Q: What does HSE06 hybrid DFT give for CoCu11 (C2/m, No. 12) (+4.5% biaxial strain in the (010) plane)?
A: The net magnetic moment is 0.2 μB per atom.

Q: What does rev-vdW-DF2 give for HfIrCu (Cmcm)?
A: The density of states within about 0.2 eV of the Fermi level is 0.559 states/eV per atom.